transition-state theory on optB88-vdW//r²SCAN+rVV10 (no better than guessing on published processes) run on Cu(111) (bare) versus SiOCH, represented by methylated amorphous SiO2 with 2.8 Si–CH3 and 1.4 OH per nm², initial uptake of bis(2,4-dimethylpentadienyl)ruthenium with no inhibitor, precursor partial pressure 10 Pa (remark: r2SCAN+rVV10 missed its lab check on sticking probabilities; first steps on ideal surfaces, not a film's selectivity; one patch of a glass that a learned potential made; the slab may have a lower form; this approach missed its lab check on selectivity; uptake on Cu(111) may be too high; uptake on SiOCH may be too low) finished: base-10 logarithm of the uptake rate on Cu(111) relative to SiOCH at 150 °C = -0.2, base-10 logarithm of the uptake rate on Cu(111) relative to SiOCH at 250 °C = -0.3, base-10 logarithm of the uptake rate on Cu(111) relative to SiOCH at 350 °C = -0.2